Computed values

We ran r2SCAN+U+rVV10 on Cr1 F4 In2 (P2/m) and found that its volume is 16.3 Å³/atom.